Relaxed structures from a DFT study of Ti substituting for Cu at the Σ5 (310)[001] symmetric tilt grain boundary in fcc Cu; one Ti atom per 0.20 nm² of boundary, pulled along its normal at 0 K with the lateral lattice held, 40-site bicrystal 3.6 Å across at its narrowest with boundaries 12 Å apart

They can include metastable forms, forms that only their symmetry keeps from distorting, and reference structures, such as a clean host or a free molecule. Many lattices were held, and may come from another functional. Learned potentials proposed many of the starting structures, and made any amorphous part.

A periodic cell (38 Cu and 2 Ti atoms), relaxed in RPBE with the lattice held, which leaves a tensile stress of 0.1 GPa along z:
40
Lattice="3.6801 0 0 0 5.8187 0 0 0 23.9472" pbc="T T T"
Cu 0.923 0.998 0.002
Ti 2.762 4.827 0.003
Cu 0.922 3.214 1.205
Cu 2.762 1.452 1.636
Cu 0.922 5.532 2.159
Cu 2.762 3.819 2.806
Cu 0.922 2.025 3.417
Cu 2.762 0.3 3.959
Cu 0.922 4.379 4.525
Cu 2.762 2.622 5.133
Cu 0.922 0.867 5.709
Cu 2.762 4.944 6.269
Cu 0.922 3.189 6.845
Cu 2.762 1.432 7.453
Cu 0.922 5.511 8.019
Cu 2.762 3.786 8.561
Cu 0.922 1.991 9.172
Cu 2.762 0.277 9.82
Cu 0.922 4.357 10.341
Cu 2.761 2.595 10.773
Ti 0.922 0.981 11.975
Cu 2.762 4.81 11.976
Cu 2.762 2.593 13.179
Cu 0.922 4.355 13.61
Cu 2.762 0.275 14.133
Cu 0.922 1.989 14.78
Cu 2.762 3.783 15.391
Cu 0.922 5.508 15.933
Cu 2.762 1.43 16.499
Cu 0.922 3.187 17.107
Cu 2.762 4.942 17.683
Cu 0.922 0.864 18.242
Cu 2.763 2.62 18.819
Cu 0.922 4.377 19.427
Cu 2.762 0.298 19.993
Cu 0.922 2.023 20.535
Cu 2.762 3.818 21.145
Cu 0.922 5.532 21.793
Cu 2.762 1.453 22.315
Cu 0.922 3.215 22.746

A periodic cell (38 Cu and 2 Ti atoms), relaxed in RPBE with the lattice held, which leaves a tensile stress of 4.3 GPa along z:
40
Lattice="3.6801 0 0 0 5.8187 0 0 0 24.6656" pbc="T T T"
Cu 0.919 0.955 0.002
Ti 2.76 4.786 0.002
Cu 0.92 3.17 1.233
Cu 2.759 1.401 1.703
Cu 0.919 5.492 2.218
Cu 2.76 3.782 2.89
Cu 0.919 2.001 3.516
Cu 2.759 0.275 4.084
Cu 0.919 4.362 4.666
Cu 2.759 2.614 5.284
Cu 0.919 0.865 5.875
Cu 2.759 4.946 6.462
Cu 0.92 3.197 7.054
Cu 2.759 1.449 7.672
Cu 0.919 5.537 8.253
Cu 2.76 3.81 8.823
Cu 0.919 2.029 9.449
Cu 2.76 0.318 10.119
Cu 0.919 4.409 10.634
Cu 2.759 2.641 11.106
Ti 0.92 1.028 12.337
Cu 2.76 4.858 12.335
Cu 2.76 2.643 13.565
Cu 0.92 4.41 14.036
Cu 2.76 0.32 14.551
Cu 0.92 2.03 15.221
Cu 2.76 3.812 15.849
Cu 0.92 5.538 16.417
Cu 2.76 1.45 16.998
Cu 0.92 3.198 17.616
Cu 2.76 4.947 18.208
Cu 0.92 0.866 18.795
Cu 2.76 2.615 19.386
Cu 0.92 4.364 20.005
Cu 2.76 0.275 20.586
Cu 0.92 2.002 21.155
Cu 2.76 3.783 21.781
Cu 0.92 5.494 22.452
Cu 2.76 1.402 22.967
Cu 0.92 3.171 23.438

A periodic cell (38 Cu and 2 Ti atoms), relaxed in RPBE with the lattice held, which leaves a tensile stress of 8.0 GPa along z:
40
Lattice="3.6801 0 0 0 5.8187 0 0 0 25.384" pbc="T T T"
Cu 0.923 0.924 -0.001
Cu 0.923 3.136 1.256
Cu 2.764 1.364 1.765
Cu 0.924 5.461 2.269
Cu 2.764 3.753 2.971
Cu 0.923 1.982 3.612
Cu 2.763 0.254 4.203
Cu 0.924 4.349 4.803
Cu 2.764 2.607 5.432
Cu 0.924 0.863 6.039
Cu 2.764 4.947 6.65
Cu 0.924 3.202 7.259
Cu 2.764 1.46 7.887
Cu 0.924 5.555 8.487
Cu 2.764 3.828 9.078
Cu 0.924 2.056 9.719
Cu 2.764 0.348 10.421
Cu 0.924 4.446 10.925
Cu 2.764 2.674 11.434
Ti 0.924 1.055 12.69
Cu 2.764 4.885 12.691
Cu 2.764 2.673 13.948
Cu 0.924 4.445 14.457
Cu 2.764 0.348 14.962
Cu 0.924 2.056 15.663
Cu 2.764 3.828 16.304
Cu 0.924 5.555 16.895
Cu 2.764 1.461 17.495
Cu 0.924 3.202 18.124
Cu 2.764 4.946 18.732
Cu 0.924 0.862 19.342
Cu 2.764 2.606 19.95
Cu 0.924 4.348 20.58
Cu 2.764 0.254 21.179
Cu 0.924 1.981 21.77
Cu 2.764 3.753 22.412
Cu 0.924 5.46 23.113
Cu 2.764 1.363 23.617
Cu 0.924 3.135 24.126
Ti 2.763 4.754 25.381

A periodic cell (38 Cu and 2 Ti atoms), relaxed in RPBE with the lattice held, which leaves a tensile stress of 11.1 GPa along z:
40
Lattice="3.6801 0 0 0 5.8187 0 0 0 26.1024" pbc="T T T"
Cu 0.921 0.921 -0.001
Ti 2.761 4.75 0.004
Cu 0.921 3.128 1.287
Cu 2.761 1.352 1.826
Cu 0.921 5.452 2.323
Cu 2.761 3.744 3.058
Cu 0.922 1.977 3.714
Cu 2.761 0.248 4.322
Cu 0.921 4.345 4.946
Cu 2.761 2.606 5.584
Cu 0.921 0.864 6.209
Cu 2.761 4.949 6.843
Cu 0.922 3.206 7.467
Cu 2.761 1.468 8.107
Cu 0.921 5.564 8.729
Cu 2.761 3.836 9.337
Cu 0.922 2.071 9.993
Cu 2.761 0.361 10.725
Cu 0.921 4.462 11.226
Cu 2.761 2.685 11.764
Ti 0.921 1.065 13.051
Cu 2.761 4.893 13.05
Cu 2.761 2.686 14.337
Cu 0.921 4.463 14.876
Cu 2.761 0.362 15.373
Cu 0.921 2.071 16.109
Cu 2.761 3.838 16.764
Cu 0.921 5.565 17.374
Cu 2.761 1.47 17.995
Cu 0.922 3.207 18.635
Cu 2.761 4.95 19.26
Cu 0.921 0.865 19.892
Cu 2.761 2.607 20.518
Cu 0.921 4.345 21.156
Cu 2.761 0.249 21.779
Cu 0.921 1.978 22.388
Cu 2.761 3.743 23.043
Cu 0.921 5.453 23.778
Cu 2.761 1.353 24.276
Cu 0.921 3.13 24.815

A periodic cell (38 Cu and 2 Ti atoms), relaxed in RPBE with the lattice held, which leaves a tensile stress of 13.5 GPa along z:
40
Lattice="3.6801 0 0 0 5.8187 0 0 0 26.8208" pbc="T T T"
Ti 2.759 4.767 0
Cu 0.919 3.139 1.313
Cu 2.759 1.36 1.882
Cu 0.919 5.461 2.37
Cu 2.759 3.748 3.143
Cu 0.919 1.984 3.811
Cu 2.758 0.253 4.437
Cu 0.919 4.348 5.086
Cu 2.758 2.61 5.732
Cu 0.918 0.867 6.376
Cu 2.759 4.952 7.03
Cu 0.919 3.209 7.674
Cu 2.759 1.471 8.319
Cu 0.919 5.566 8.969
Cu 2.758 3.835 9.595
Cu 0.919 2.07 10.262
Cu 2.759 0.358 11.036
Cu 0.919 4.458 11.523
Cu 2.759 2.678 12.093
Ti 0.919 1.052 13.409
Cu 2.759 4.879 13.408
Cu 2.759 2.68 14.724
Cu 0.919 4.459 15.293
Cu 2.759 0.359 15.78
Cu 0.919 2.071 16.553
Cu 2.758 3.836 17.221
Cu 0.918 5.567 17.847
Cu 2.758 1.472 18.497
Cu 0.918 3.21 19.142
Cu 2.758 4.953 19.786
Cu 0.919 0.868 20.44
Cu 2.758 2.61 21.084
Cu 0.918 4.348 21.729
Cu 2.758 0.254 22.379
Cu 0.918 1.984 23.005
Cu 2.759 3.748 23.672
Cu 0.919 5.461 24.444
Cu 2.759 1.361 24.934
Cu 0.918 3.14 25.503
Cu 0.919 0.94 26.818

A periodic cell (38 Cu and 2 Ti atoms, net moment 0.5 μB), relaxed in RPBE with the lattice held, which leaves a tensile stress of 15.2 GPa along z:
40
Lattice="3.6801 0 0 0 5.8187 0 0 0 27.5393" pbc="T T T"
Ti 2.757 4.809 -0.002
Cu 0.918 3.176 1.34
Cu 2.757 1.394 1.936
Cu 0.917 5.49 2.418
Cu 2.757 3.773 3.228
Cu 0.917 2.004 3.907
Cu 2.758 0.27 4.551
Cu 0.917 4.357 5.23
Cu 2.757 2.616 5.879
Cu 0.917 0.869 6.543
Cu 2.757 4.949 7.219
Cu 0.917 3.202 7.882
Cu 2.758 1.461 8.531
Cu 0.917 5.548 9.211
Cu 2.757 3.814 9.853
Cu 0.917 2.044 10.536
Cu 2.757 0.328 11.348
Cu 0.917 4.425 11.826
Cu 2.757 2.645 12.419
Ti 0.917 1.007 13.747
Cu 2.757 4.834 13.768
Cu 2.757 2.635 15.107
Cu 0.917 4.419 15.707
Cu 2.757 0.324 16.189
Cu 0.917 2.044 17
Cu 2.758 3.813 17.677
Cu 0.918 5.546 18.32
Cu 2.757 1.46 19
Cu 0.917 3.201 19.651
Cu 2.758 4.948 20.314
Cu 0.918 0.867 20.989
Cu 2.757 2.614 21.653
Cu 0.917 4.355 22.302
Cu 2.758 0.268 22.982
Cu 0.918 2.003 23.625
Cu 2.758 3.771 24.305
Cu 0.917 5.489 25.116
Cu 2.757 1.393 25.596
Cu 0.918 3.175 26.192
Cu 0.917 0.982 27.536

A periodic cell (38 Cu and 2 Ti atoms, net moment 1.4 μB), relaxed in RPBE with the lattice held, which leaves a tensile stress of 16.3 GPa along z:
40
Lattice="3.6801 0 0 0 5.8187 0 0 0 28.2577" pbc="T T T"
Cu 0.928 3.231 1.368
Cu 2.767 1.444 1.984
Cu 0.927 5.537 2.467
Cu 2.767 3.81 3.315
Cu 0.927 2.035 4.001
Cu 2.766 0.297 4.667
Cu 0.927 4.373 5.372
Cu 2.767 2.626 6.027
Cu 0.926 0.873 6.713
Cu 2.767 4.947 7.407
Cu 0.926 3.197 8.086
Cu 2.767 1.452 8.74
Cu 0.927 5.527 9.447
Cu 2.767 3.785 10.114
Cu 0.927 2.009 10.808
Cu 2.767 0.286 11.656
Cu 0.926 4.379 12.128
Cu 2.767 2.595 12.747
Ti 0.927 0.949 14.113
Cu 2.767 4.773 14.124
Cu 2.768 2.59 15.497
Cu 0.927 4.378 16.114
Cu 2.768 0.286 16.594
Cu 0.928 2.013 17.443
Cu 2.768 3.788 18.134
Cu 0.928 5.529 18.801
Cu 2.768 1.453 19.504
Cu 0.927 3.198 20.161
Cu 2.768 4.949 20.838
Cu 0.927 0.875 21.535
Cu 2.768 2.627 22.215
Cu 0.927 4.373 22.87
Cu 2.768 0.297 23.579
Cu 0.927 2.037 24.24
Cu 2.768 3.812 24.935
Cu 0.928 5.537 25.783
Cu 2.767 1.443 26.257
Cu 0.927 3.227 26.875
Ti 2.767 4.874 28.24
Cu 0.927 1.049 28.252

A periodic cell (38 Cu and 2 Ti atoms, net moment 1.7 μB), relaxed in RPBE with the lattice held, which leaves a tensile stress of 17.2 GPa along z:
40
Lattice="3.6801 0 0 0 5.8187 0 0 0 28.9761" pbc="T T T"
Ti 2.765 4.944 0.008
Cu 0.925 3.293 1.398
Cu 2.765 1.506 2.025
Cu 0.925 5.595 2.502
Cu 2.766 3.861 3.39
Cu 0.925 2.077 4.094
Cu 2.766 0.329 4.789
Cu 0.926 4.393 5.514
Cu 2.766 2.642 6.175
Cu 0.926 0.883 6.877
Cu 2.766 4.946 7.593
Cu 0.925 3.188 8.294
Cu 2.766 1.436 8.956
Cu 0.926 5.499 9.682
Cu 2.765 3.752 10.377
Cu 0.926 1.968 11.077
Cu 2.766 0.231 11.963
Cu 0.925 4.32 12.447
Cu 2.765 2.53 13.073
Ti 0.925 0.882 14.475
Cu 2.765 4.698 14.481
Cu 2.765 2.528 15.885
Cu 0.925 4.319 16.513
Cu 2.766 0.231 17.003
Cu 0.926 1.969 17.883
Cu 2.766 3.751 18.582
Cu 0.925 5.498 19.273
Cu 2.766 1.434 20.001
Cu 0.926 3.187 20.665
Cu 2.766 4.946 21.365
Cu 0.925 0.881 22.082
Cu 2.766 2.64 22.781
Cu 0.926 4.393 23.444
Cu 2.766 0.329 24.172
Cu 0.925 2.076 24.865
Cu 2.765 3.859 25.562
Cu 0.925 5.598 26.446
Cu 2.764 1.51 26.932
Cu 0.924 3.302 27.563
Cu 0.924 1.128 28.964

A periodic cell (38 Cu and 2 Ti atoms, net moment 1.8 μB), relaxed in RPBE with the lattice held, which leaves a tensile stress of 17.3 GPa along z:
40
Lattice="3.6801 0 0 0 5.8187 0 0 0 29.1557" pbc="T T T"
Ti 2.763 4.964 0.036
Cu 0.923 3.309 1.413
Cu 2.763 1.521 2.04
Cu 0.923 5.612 2.516
Cu 2.764 3.876 3.409
Cu 0.924 2.088 4.121
Cu 2.764 0.338 4.822
Cu 0.923 4.399 5.553
Cu 2.763 2.646 6.215
Cu 0.924 0.884 6.923
Cu 2.764 4.945 7.644
Cu 0.924 3.186 8.35
Cu 2.764 1.432 9.011
Cu 0.923 5.492 9.74
Cu 2.763 3.743 10.447
Cu 0.923 1.954 11.155
Cu 2.764 0.216 12.056
Cu 0.923 4.302 12.53
Cu 2.763 2.516 13.159
Ti 0.923 0.867 14.563
Cu 2.763 4.681 14.576
Cu 2.763 2.511 15.984
Cu 0.923 4.301 16.62
Cu 2.763 0.215 17.101
Cu 0.922 1.956 17.996
Cu 2.762 3.743 18.699
Cu 0.923 5.492 19.401
Cu 2.763 1.434 20.135
Cu 0.924 3.188 20.801
Cu 2.764 4.949 21.504
Cu 0.923 0.888 22.225
Cu 2.763 2.648 22.929
Cu 0.923 4.404 23.598
Cu 2.764 0.342 24.33
Cu 0.924 2.091 25.026
Cu 2.763 3.875 25.723
Cu 0.923 5.619 26.609
Cu 2.763 1.533 27.106
Cu 0.923 3.329 27.743
Cu 0.923 1.151 29.144
